DFT results

SrPdAuSn2 (P4/nmm), (100) surface, 4.7 Å film; DFT (r2SCAN); specific surface energy 0.75 J/m2
monoclinic CsFeI₂Br (C2/m); DFT (PBEsol); formation energy per atom -0.96 eV atom⁻¹
Co2Ge3O8 (C2/m), (100) surface, 14.3 Å film; DFT (r2SCAN); net spin moment 0.46 μB/atom
cubic Pd₆Ag₂B (Fm-3m); PET-OMat-S (machine-learned potential); longitudinal sound velocity v_l (polycrystalline) 4.378 km/s; polycrystalline transverse sound velocity 2.090 km/s; θ_D from the mean sound velocity 283.4 K
monoclinic Ga₇P₆As (Cm), sulfur-for-phosphorus substitution (S_P) (site 4 of 6), 1 out of 12; hybrid DFT (HSE06) (remark: doubtful: it includes the strain energy of another functional's geometry); energy of substitution 0.94 eV
ZrTa5Al2C4 (P-3m1), Hf substituting for Ta (site 3 of 3), 1 in 20; hybrid DFT (HSE06); density of electronic states g(E) within roughly 0.4 eV on either side of the Fermi level 0.230 states/eV per atom
triclinic PtCu₅Ni (P1); PET-OMat-S (machine-learned potential); polycrystalline transverse sound velocity 2.239 km/s; θ_D from the mean sound velocity 325.0 K
rhombohedral Ti₂In₂N (R-3m), neutral indium-on-titanium antisite (In_Ti), calculated in a cell of 35 atoms; r²SCAN+D3(BJ)-ATM; density of electronic states g(E) within roughly 0.4 eV on either side of the Fermi level 0.428 states/eV per atom